Simulation summary

formula  symmetry  case  functional  a_iso(¹⁴N) [MHz]  axial part b of the ¹⁴N hyperfine interaction (A∥ = a_iso + 2b) [MHz]  ¹⁴N quadrupole coupling constant e²qQ/h [MHz]  asymmetry parameter η  N↑ − N↓ in the atom's Voronoi cell [electrons]  Ns↑ − Ns↓ in the atom's PAW sphere [electrons]
wurtzite aluminium nitride  P6_3mc, hexagonal  substitutional B impurity at the Al site complexed with a substitutional Y impurity at the Al site (B_Al–Y_Al), charge +1, spin 1/2, about Cs symmetry, nucleus: N with 3 Al at 1.91 to 1.94 Å and 1 Y at 2.96 Å, with the most spin  HSE06  25.3  36.8  5.58  0.08  0.816  0.019